Computed values

Calculations on TiTa3Ni12 (Fmm2) with DFT-r2SCAN yield a shear modulus G of 86 GPa and a Young's modulus of 229 GPa. With r2SCAN+rVV10, we obtain for Ru$_{2}$PoTe$_{3}$ (R-3) a shear modulus G of 81 GPa and a Young's modulus of 199 GPa. Calculations on La$_{3}$GeTe$_{2}$ (Immm) with r2SCAN+D4 yield a shear modulus G of 33 GPa and a Young's modulus of 84 GPa. Calculations on TiSc$_{4}$RbB$_{8}$O$_{2}$ (R-3m) with r2SCAN+rVV10 yield a shear modulus G of 146 GPa and a Young's modulus of 344 GPa. Calculations on HgPt$_{4}$La (F-43m) with DFT-r2SCAN yield a shear modulus G of 62 GPa and a Young's modulus of 165 GPa. Calculations on Sn$_{3}$Pb$_{7}$Au$_{3}$Pt$_{7}$Zr$_{7}$Y$_{3}$ (R3m) with r2SCAN+rVV10 yield a shear modulus G of 55 GPa and a Young's modulus of 143 GPa. With r2SCAN+rVV10, we obtain for In$_{4}$SiTe$_{3}$Se (Pa-3) a shear modulus G of 20 GPa and a Young's modulus of 50 GPa. Calculations on ReZnSiO$_{2}$N$_{2}$ (P-4m2) with DFT-r2SCAN yield a shear modulus G of 101 GPa and a Young's modulus of 267 GPa. Calculations on Mo$_{6}$N$_{7}$ (P6$_{3}$mc) with DFT-r2SCAN yield a shear modulus G of 214 GPa and a Young's modulus of 536 GPa. With DFT-r2SCAN, we obtain for Li3Ti3Ta5Ir8Si8 (Amm2) a shear modulus G of 97 GPa and a Young's modulus of 252 GPa. Calculations on Rh$_{2}$LiO$_{4}$ (Fd-3m) with DFT-r2SCAN yield a shear modulus G of 21 GPa and a Young's modulus of 60 GPa. With r2SCAN+rVV10, we obtain for SnSb$_{2}$I$_{2}$ (P-3m1) a shear modulus G of 10 GPa and a Young's modulus of 26 GPa.